DFT results

r2SCAN+rVV10 gives the reaction O-H* + SnI4 → O-SnI3* + HI (first ligand exchange) on hydroxylated rutile SnO₂(110) with terminal OH at 4.7 nm⁻² and bridging OH at 4.7 nm⁻² (cell cross-section 1.29 nm² parallel to the surface) (remark: this method missed its lab check on barriers; a higher saddle may lie on the way; no saddle was found; other bonds change too; sensitive to the slab's thickness) an activation barrier (from the adsorbed state) of 1.13 eV.

r2SCAN+rVV10 predicts that the reaction B2H6(g) → BH3* + BH3* (dissociative adsorption; the two halves go to opposite ends of two neighbouring dimers) at whichever two nearby dimer atoms give the lowest path (bare Si and bare Si) on clean Si(001)-2×1 (2.36 nm² cell) (remark: this method missed its lab check on barriers) has an activation barrier (from an intermediate) of 0.81 eV, a transition-state energy (relative to the separated reactants) of -0.13 eV and a reverse barrier of 1.09 eV.

r2SCAN+rVV10 predicts that the reaction C2H4(g) → C2H4* (addition to dangling bonds; one C atom bonds to each site) at an atom of a step's edge and a top atom bonded to it (bare Si and bare C) on 4H-SiC(0001̄) with bilayer-height steps and H termination away from the reaction site (cell cross-section 2.62 nm² parallel to the surface) (remark: this method missed its lab check on barriers) has an activation barrier (from the adsorbed state) of 0.10 eV, a transition-state energy (relative to the separated reactants) of -0.26 eV, a reverse barrier of 2.17 eV and an overall barrier (largest rise from any state to a later one) of 0.10 eV.

rev-vdW-DF2//r2SCAN+rVV10 gives the reaction Si3H8(g) → Si2H5* + SiH3* (dissociative adsorption) at the two atoms of one dimer (bare Ge and bare Ge) on otherwise H-covered Si(001)-2×1 (2.36 nm² cell) (remark: r2SCAN+rVV10 missed its lab check on barriers) an activation barrier (from the adsorbed state) of 0.42 eV, a transition-state energy (relative to the separated reactants) of -0.14 eV, a reverse barrier of 1.90 eV and an overall barrier (largest rise from any state to a later one) of 0.42 eV.

optB88-vdW//r2SCAN+rVV10 gives the reaction Ru(EtCp)(dmpd) → Ru(EtCp)* + dmpd* (Ru(EtCp)(dmpd) = (2,4-dimethylpentadienyl)(ethylcyclopentadienyl)ruthenium) on clean Cu(111) surface (cell footprint 0.88 nm²) (remark: r2SCAN+rVV10 missed its lab check on barriers; a higher saddle may lie on the way; a structure isn't fully relaxed; crowded by its periodic images; the saddle covers only part of the step) an activation barrier (from the adsorbed state) of 1.51 eV and a transition-state energy (relative to the separated reactants) of 0.36 eV.

RPBE//r2SCAN+rVV10 predicts that the reaction Si2H6(g) + H* → SiH3* + SiH4(g) (exchange with a surface group; the molecule's Si atom gives one of its own H atoms to the leaving group, and takes the surface's) at a surface Si atom on hydrogen-covered silicon (001)-2×1 surface with a single subsurface phosphorus atom immediately under the reacting site (cell cross-section 2.36 nm² parallel to the surface) (remark: not checked against measurements) has an activation barrier (from the adsorbed state) of 1.56 eV, a transition-state energy (relative to the separated reactants) of 1.96 eV, a reverse barrier (from the adsorbed products) of 1.85 eV and an overall barrier (largest rise from any state to a later one, desorption included) of 1.96 eV.

rev-vdW-DF2//r2SCAN+rVV10 predicts that the reaction O-H* + Mo(NMe2)4 → O-Mo(NMe2)3* + HNMe2 (Mo(NMe2)4 = tetrakis(dimethylamido)molybdenum) on amorphous Al2O3 with 7.2 OH per nm² (1.11 nm² cell) (remark: r2SCAN+rVV10 missed its lab check on barriers; a lower path may exist; a lower, reacted state exists; a structure isn't fully relaxed; one patch of a glass that a learned potential made; the slab has a lower form) has an activation barrier (from the adsorbed state) of 0.27 eV.

r2SCAN+rVV10 gives the reaction F* + H* → HF (ligand's removal by adsorbed hydrogen; following HF → F* + H*) on bare Rh(111) (0.99 nm² cell) (remark: not checked against measurements; r2SCAN+rVV10's magnetism here may be an artefact) an activation barrier of 0.96 eV and a reverse barrier (from the adsorbed products) of 0.55 eV.

rev-vdW-DF2//r2SCAN+rVV10 predicts that the reaction HfCp2Me2 → C12H15Hf* + H* (by C-H scission; HfCp2Me2 = bis(cyclopentadienyl)dimethylhafnium) on bare TiSi₂(001) in the C54 phase (cell footprint 1.57 nm²) (remark: r2SCAN+rVV10 missed its lab check on barriers; a lower, reacted state exists; the slab has a lower form) has an activation barrier (from the adsorbed state) of 0.56 eV.

rev-vdW-DF2//r2SCAN+rVV10 gives the reaction Ta(NtBu)(NMe2)3 → C10H26N4Ta* + H* (by C-H scission; Ta(NtBu)(NMe2)3 = (tert-butylimido)tris(dimethylamido)tantalum) on clean Mo(110) surface (cell footprint 1.12 nm²) (remark: r2SCAN+rVV10 missed its lab check on barriers; crowded by its periodic images) an activation barrier (from the adsorbed state) of 0.66 eV and a transition-state energy (relative to the separated reactants) of -2.97 eV.

optB88-vdW//r2SCAN+rVV10 gives the reaction MoOF4 → MoOF3* + F* on amorphous WO₃ with 4.1 OH/nm² (model of the native oxide on W) (cell footprint 1.46 nm²) (remark: r2SCAN+rVV10 missed its lab check on barriers; one patch of a glass that a learned potential made; other bonds change too) an activation barrier (from the adsorbed state) of 0.43 eV and a transition-state energy (relative to the separated reactants) of -0.56 eV.

r2SCAN+rVV10 gives the reaction PH3(g) → PH2* + H* (dissociative adsorption) at the two atoms of one dimer (bare Si and bare Si) on bare Si(001)-2×1 surface with one Sb atom occupying the closest equivalent top-layer position that has no bond to the site (cell cross-section 2.36 nm² parallel to the surface) (remark: this method missed its lab check on barriers; the adsorbed state is at another site) an activation barrier (from the adsorbed state) of 0.73 eV.